{"compound": "YScAu6", "space_group": "C2/m", "method": "r2SCAN meta-GGA", "average partial charge on yttrium by Bader partitioning [e]": 1.85, "average partial charge on scandium by Bader partitioning [e]": 1.73, "average partial charge on gold by Bader partitioning [e]": -0.60}
{"compound": "monoclinic TlAg₂IF₂", "space_group": "P2₁/m, No. 11", "method": "r2SCAN meta-GGA", "average partial charge on thallium by Bader partitioning [e]": 0.87, "average partial charge on silver by Bader partitioning [e]": 0.51, "average partial charge on iodine by Bader partitioning [e]": -0.37, "average partial charge on fluorine by Bader partitioning [e]": -0.77}
{"compound": "monoclinic UV₂Se₆", "space_group": "C2/m, No. 12", "method": "r²SCAN+rVV10", "average partial charge on uranium by Bader partitioning [e]": 1.94, "average partial charge on vanadium by Bader partitioning [e]": 1.42, "average partial charge on selenium by Bader partitioning [e]": -0.79}
{"compound": "orthorhombic W₂MoMnB₄", "space_group": "Pmm2, No. 25", "method": "r2SCAN meta-GGA", "average partial charge on tungsten by Bader partitioning [e]": 0.82, "average partial charge on molybdenum by Bader partitioning [e]": 0.74, "average partial charge on manganese by Bader partitioning [e]": 0.75, "average partial charge on boron by Bader partitioning [e]": -0.78}